Simulation summary

The band of the O-H stretch of hydrogen-bonded OH bonded to Si (one mode per cell) at the reacting site after the step O-H* + HfCp2Cl2 → O-Hf(C5H5)2Cl* + HCl on low-cristobalite SiO$_2$(101) (single-silanol coverage: 4.9 nm⁻²) (1.6 nm² cell) was studied in r²SCAN+rVV10 (remark: such values missed their lab check in r2SCAN+rVV10; the product may have lower forms), where its ν̃_harm equals 3558 1/cm and its ν̃_harm with H replaced by ²H equals 2592 1/cm.

Within PBEsol, the band of the bend of GeH bonded to three Si (2 modes per cell) at the reacting site before the step Cl* + H* → HCl(g) (at an adatom and the nearest rest atom (Si-Cl and Ge-H)) on otherwise clean Si(111)-2×2 with adatoms (1.5 nm² cell) is found to have an intensity-weighted mean harmonic frequency of 551 1/cm.

Within PBEsol, the band of the N-H stretch of hydrogen-bonded NH bonded to two Si (the higher in wavenumber of 2 such; one mode per cell) at the reacting site before the step N-H* + N-Hf(NH2)3* → (N)2Hf(NH2)2* + NH3 (earlier: HfCl4 binds at N-H and loses Cl as HCl, then NH3 replaces the grafted group's Cl with NH2, releasing HCl (three times)) on β-Si3N4(0001) with 6.0 NH2 and 6.0 NH per nm² (1.5 nm² cell) (remark: such values missed their lab check in r2SCAN+rVV10) is found to have a ν̃_harm of 2979 1/cm.

Within rev-vdW-DF2, the band of the bend of OH bonded to two Hf (the 6th highest in wavenumber of 7 such; 2 modes per cell) at the reacting site before the step O-H* + O-Hf(OH)3* → (O)2Hf(OH)2* + H2O (earlier: HfCl4 binds at O-H and loses Cl as HCl, then H2O replaces the grafted group's Cl with OH, releasing HCl (three times)) on hydroxylated monoclinic HfO$_2$($\bar{1}$11) with terminal and bridging OH densities of 2.3 and 2.3 nm⁻² respectively (1.3 nm² cell) (remark: such values missed their lab check in r2SCAN+rVV10) is found to have an intensity-weighted mean harmonic frequency of 623 1/cm.